DFT results

SiF$_{3}$-H + HO$_{2}$⁻ reaction (Si–H oxidation in water), 3 extra explicit H2O, [etchant] = 1 M, multistep oxidation pathway by LC-ωPBE-D3(BJ)/SMD//B3LYP-D4 (remark: this method missed its lab check) -> Gibbs energy of the reactant complex relative to the separated reactants (25 °C) 16.6 kJ/mol, Gibbs energy of the intermediate relative to the separated reactants (adduct, 25 °C) -60.0 kJ/mol, Gibbs energy of the second transition state relative to the separated reactants (H-O forms, Si-H breaks and O-O breaks, 25 °C) 36.0 kJ/mol, Gibbs energy of the product complex relative to the separated reactants (25 °C) -519.9 kJ/mol
the aqueous oxidation of the Si-Si bond of Si(SiH3)(SnH3)(OH)-SiH3 (a cluster model of SiGeSn) by HO2⁻, 3 further explicit waters, etchant at 1 mol/L, multistep oxidation by ωB97M-V/SMD//B3LYP-D4 (remark: this method missed its lab check) -> Gibbs energy of the reactant complex relative to the separated reactants (25 °C) -15.7 kJ/mol, Gibbs energy of the first transition state relative to the separated reactants (Si-O forms, 25 °C) 26.5 kJ/mol, Gibbs energy of the intermediate relative to the separated reactants (with the bond whole, 25 °C) 7.7 kJ/mol, Gibbs energy of the second transition state relative to the separated reactants (Si-O forms, Si-Si breaks, O-O breaks and 3 H transfers, 25 °C) 35.5 kJ/mol, Gibbs energy of the product complex relative to the separated reactants (25 °C) -529.3 kJ/mol
oxidative attack of H$_{2}$O$_{2}$ on the Ge–Si bond of the GeH(SiH$_{3}$)F–SiH$_{3}$ cluster model of SiGe in water, 3 extra explicit H2O, [etchant] = 1 M, multistep oxidation pathway by ωB97M-V/SMD//B3LYP-D4 (remark: this method missed its lab check) -> Gibbs energy of the reactant complex relative to the separated reactants (25 °C) 22.5 kJ/mol, Gibbs energy of the first intermediate relative to the separated reactants (with the bond whole, 25 °C) 76.0 kJ/mol, Gibbs energy of the second intermediate relative to the separated reactants (with the bond broken and nothing in its place, 25 °C) 69.9 kJ/mol, Gibbs energy of the third transition state relative to the separated reactants (Ge-O forms, O-O breaks and 2 H transfers, 25 °C) 99.5 kJ/mol, Gibbs energy of the product complex relative to the separated reactants (25 °C) -427.8 kJ/mol
aqueous oxidation of the Si-Si bond of SiH2(OH)-SiH2BH3⁻ (a cluster model of boron-doped silicon) by H2O2, 3 extra explicit H2O, [etchant] = 1 M, multistep oxidation pathway by ωB97M-V/C-PCM//B3LYP-D4 (remark: this method missed its lab check) -> Gibbs energy of the reactant complex relative to the separated reactants (25 °C) 17.6 kJ/mol, Gibbs energy of the first transition state relative to the separated reactants (Si-O forms and 3 H transfers, 25 °C) 111.6 kJ/mol, Gibbs energy of the intermediate relative to the separated reactants (adduct, 25 °C) 95.4 kJ/mol, Gibbs energy of the second transition state relative to the separated reactants (Si-O forms, Si-Si breaks, O-O breaks and 3 H transfers, 25 °C) 122.5 kJ/mol, Gibbs energy of the product complex relative to the separated reactants (25 °C) -523.4 kJ/mol